Computed values

YTi2Co2 (Fmmm) by r2SCAN meta-GGA → N(E) within ~0.4 eV of E_F 0.788 states/eV per atom
ordered AlSI0.5Br0.5 (No. 8) by rVV10 (remark: doubtful) → hole effective mass (harmonic mean over directions) 0.734 m0
LiKS (No. 194) by AM05 → computed band-gap energy 2.80 eV
FeLiI4 (No. 82) by PBEsol+SOC → maximum local spin moment 3.456 μB, largest single-atom μ_orb (magnitude) 0.131 μB